1. H-covered Ru(0001) (1 ML, fcc sites), reaction RuCp2 → C10H9Ru* + H* (by C-H scission; RuCp2 = bis(cyclopentadienyl)ruthenium), 1.01 nm² cell: rev-vdW-DF2//r²SCAN+rVV10 (remark: not checked against measurements) reaction energy (from the separated reactants to the adsorbed products, with the surface annealed) 0.70 eV
2. bare Cu(111) surface, reaction Hf(NMe2)4 → Hf(NMe2)3* + NMe2* (Hf(NMe2)4 = tetrakis(dimethylamido)hafnium) at a full inhibitor layer of butanoic acid (bound by nPrCOOH → C4H7O2* + ½ H2; 6.1 per nm²), less one molecule per cell,, 1.48 nm² cell: r²SCAN+rVV10 (remark: not checked against measurements; a higher saddle may lie on the way; a surface atom is drawn up, over an unknown barrier; an unconfirmed saddle; the inhibitors move aside, over an unknown barrier) transition-state energy (relative to the separated reactants) 2.54 eV, activation barrier (from the adsorbed state) 3.16 eV
3. non-crystalline SiO$_2$ with 4.1 surface OH groups per square nanometer, reaction [C2H3O2]* + CoCp(CO)2 → [C2H3O2]Co(C5H5)(CO)* + CO (CoCp(CO)2 = dicarbonyl(cyclopentadienyl)cobalt) at a full inhibitor layer of acetic acid (bound by AcOH + OH* → C2H3O2* + H2O; 3.4 per nm²), 1.45 nm² cell: ωB97M-V//r²SCAN+rVV10 (remark: not checked against measurements; one patch of a glass that a learned potential made; the slab has a lower form) reaction energy (from the separated reactants to the adsorbed products) 0.84 eV, reaction energy (from the separated reactants to the separated products) 1.04 eV
4. non-crystalline HfO$_2$ with 6.7 surface OH groups per square nanometer, reaction O-H* + HfI4 → O-HfI3* + HI at a full inhibitor layer of (dimethylamino)trimethylsilane (bound by SiMe3(NMe2) + H* → SiC3H9* + C2H7N; 2.5 per nm²), 1.19 nm² cell, gas at 10 Pa: transition-state theory on r²SCAN+rVV10 (remark: not checked against measurements; one patch of a glass that a learned potential made; with estimated vibrations) Arrhenius activation energy of the reaction from the adsorbed state (250 °C) 1.44 eV, log10 of the reverse rate constant in s⁻¹ (250 °C) 0.1, Arrhenius activation energy of desorption of the gaseous product (250 °C) 0.33 eV, log10 of the prefactor of desorption of the gaseous product in s⁻¹ (250 °C) 15.5
5. bare W(110) surface, reaction Mo(PhEt)2 → C16H19Mo* + H* (by C-H scission; Mo(PhEt)2 = bis(ethylbenzene)molybdenum) at a full inhibitor layer of butanethiol (bound by BuSH → C4H9S* + ½ H2; 6.1 per nm²), less one molecule per cell,, 1.48 nm² cell, gas at 10 Pa: transition-state theory on r²SCAN+rVV10 (remark: not checked against measurements; a structure isn't fully relaxed; an unconfirmed saddle; the reference layer relaxed to a lower form; with estimated vibrations) log10 of the reaction probability per collision (250 °C) -14.2
6. clean TiN(100) surface, SiH3(NSi2H6) adsorbed on a full inhibitor layer of butanethiol (bound by BuSH → C4H9S* + ½ H2; 5.6 per nm²), less one molecule per cell,, 1.78 nm² cell, gas at 10 Pa: transition-state theory on r²SCAN+rVV10 (remark: not checked against measurements; its electronic state is in doubt; the reference layer relaxed to a lower form; with estimated vibrations) log10 of the equilibrium fractional coverage by the intact molecule, ignoring reactions (250 °C) -9.2
7. bare Mo(110) surface, reaction MoCl5 → MoCl4* + Cl* at a full inhibitor layer of phenylphosphonic acid (bound by PhPO3H2 → PC6H6O3* + ½ H2; 2.0 per nm²), less one molecule per cell,, 1.54 nm² cell: optB88-vdW//r²SCAN+rVV10 (remark: not checked against measurements) reaction energy (from the separated reactants to the adsorbed products) -6.51 eV